DFT-PBE run on trigonal CrGeTe2 (10-10) surface (P-3m1), 3.6 Å thin film finished: magnetization M = 1.0 μB/atom
DFT-PBE run on D019 MoCo3 (10-10) surface (P63/mmc), 8.8 Å thin film finished: magnetization M = 0.4 μB/atom
DFT-HSE06 run on orthorhombic Hf2ZrVN4 (Cmmm) finished: magnetization M = 0.2 μB/atom
PBE+D3(BJ) run on monoclinic HfVS4 (C2/m), freestanding sheet, 2 monolayers finished: magnetization M = 0.2 μB/atom
DFT-r2SCAN run on trigonal GdScO3 (gadolinium scandium oxide) (P-3m1) finished: magnetization M = 1.4 μB/atom
DFT (LDA) run on monoclinic CoPd3Ni2 (C2/m) finished: magnetization M = 0.7 μB/atom
optB88-vdW run on fcc cobalt metal (111) surface, 10.2 Å thin film finished: magnetization M = 1.7 μB/atom
DFT-PBE run on B2 CoFe finished: magnetization M = 2.3 μB/atom [experimental value: saturation moment per atom 2.5 μB (ordered CsCl type, 298 K, atomically ordered, approximate value)]